Computed values

tetragonal Fe₂PdPt (P4/mmm, No. 123) | HISS (remark: doubtful: the run may have ended in a false, metastable or unconverged electronic or spin state) | mean density of states in a window of roughly ±0.2 eV centred on EF 0.331 states/eV per atom | near-EF spin polarization -41.75 % | largest local spin magnetic moment μ_spin 3.481 μB
monoclinic AgInSn₃(001) slab (C2/m, No. 12), thickness t = 11.6 Å | DFT-HSE06 | mean density of states in a window of roughly ±0.2 eV centred on EF 0.338 states/eV per atom
orthorhombic GeScSe₃ (Cmc2₁, No. 36), nanosheet, 2 monolayers | r2SCAN+rVV10 | mean density of states in a window of roughly ±0.2 eV centred on EF 0.224 states/eV per atom
tetragonal Ru₄Ta₅W(101) slab (P4/mmm, No. 123), thickness t = 9.4 Å | DFT-HSE06 | mean density of states in a window of roughly ±0.2 eV centred on EF 0.447 states/eV per atom
tetragonal ordered Hf₀.₂Ti₀.₈N(110) slab (I4/mmm, No. 139), thickness t = 6.4 Å | DFT-HSE06 | mean density of states in a window of roughly ±0.2 eV centred on EF 0.314 states/eV per atom
monoclinic GeNiV(100) slab (P2₁/m, No. 11), thickness t = 10.9 Å | DFT-PBEsol | mean density of states in a window of roughly ±0.2 eV centred on EF 0.774 states/eV per atom
tetragonal CuGe₂LaNi(100) slab (P4/nmm, No. 129), thickness t = 4.2 Å | DFT-r2SCAN | mean density of states in a window of roughly ±0.2 eV centred on EF 0.454 states/eV per atom
hexagonal InTi₅(101̄0) slab (P6̄2m, No. 189), thickness t = 8.7 Å | DFT-HSE06 | mean density of states in a window of roughly ±0.2 eV centred on EF 0.851 states/eV per atom
Ti3Nb2Ru5 (P2/m), (110) surface, 11.2 Å film | DFT-PBEsol | mean density of states in a window of roughly ±0.2 eV centred on EF 0.686 states/eV per atom
orthorhombic AlCY (Cmcm, No. 63) | DFT-HSE06 | mean density of states in a window of roughly ±0.2 eV centred on EF 0.097 states/eV per atom
LaZn2GaAl (Imm2), (100) surface, 10.5 Å film | r2SCAN+SOC | mean density of states in a window of roughly ±0.2 eV centred on EF 0.520 states/eV per atom
hexagonal BaGa(112̄0) slab (P6₃/mmc, No. 194), thickness t = 11.2 Å | HSEsol | mean density of states in a window of roughly ±0.2 eV centred on EF 0.828 states/eV per atom
Sc3AsTe (P21/m), (100) surface, 6.4 Å film | DFT-PBEsol | mean density of states in a window of roughly ±0.2 eV centred on EF 1.342 states/eV per atom
InLu₂Ni₂, (100) slab, ca. 7 Å thick, outermost lutetium exchanged for scandium | BEEF-vdW | mean density of states in a window of roughly ±0.2 eV centred on EF 0.803 states/eV per atom
orthorhombic Ge₃Y(100) slab (Cmcm, No. 63), thickness t = 10.0 Å | DFT-HSE06 | mean density of states in a window of roughly ±0.2 eV centred on EF 0.475 states/eV per atom
tetragonal RhRu₄Sc₅ (P4/mmm, No. 123) | DFT-PBEsol | mean density of states in a window of roughly ±0.2 eV centred on EF 0.788 states/eV per atom | Hill shear modulus 60.24 GPa | Young's modulus (Voigt–Reuss–Hill average) 160.1 GPa | elastic constant C11 263.9 GPa | elastic constant C12 105.6 GPa | elastic constant C13 98.78 GPa
tetragonal Co₂NbSc (P4/mmm, No. 123) | DFT-r2SCAN | mean density of states in a window of roughly ±0.2 eV centred on EF 0.553 states/eV per atom | ⟨vF⟩ 3.204 10⁵ m/s | near-EF spin polarization 67.95 % | largest local spin magnetic moment μ_spin 1.348 μB
Hf5VRu4 (P4/mmm), (101) surface, 12.6 Å film | DFT-HSE06 (remark: not the ground state; doubtful) | mean density of states in a window of roughly ±0.2 eV centred on EF 0.370 states/eV per atom
hexagonal N₂SSbTi₄(112̄0) slab (P6̄m2, No. 187), thickness t = 4.8 Å | DFT-PBEsol | mean density of states in a window of roughly ±0.2 eV centred on EF 0.706 states/eV per atom
monoclinic ordered Hf₀.₅Ti₀.₅Ni(100) slab (P2₁/m, No. 11), thickness t = 14.2 Å | DFT-HSE06 | mean density of states in a window of roughly ±0.2 eV centred on EF 0.433 states/eV per atom
RhSb3S8 (R-3m), sheet, 2 layers | DFT (LDA) | mean density of states in a window of roughly ±0.2 eV centred on EF 0.506 states/eV per atom
CaIrNiP2 (I-4m2), (100) surface, 9.9 Å film | r2SCAN+rVV10 | mean density of states in a window of roughly ±0.2 eV centred on EF 0.474 states/eV per atom
tetragonal NbRu₃(100) slab (I4/mmm, No. 139), thickness t = 3.8 Å | DFT (LDA) | mean density of states in a window of roughly ±0.2 eV centred on EF 1.759 states/eV per atom
Ca5PdAu4, (110) film, about 8 Å thick, with Ag for the outermost Au | HSEsol | mean density of states in a window of roughly ±0.2 eV centred on EF 0.471 states/eV per atom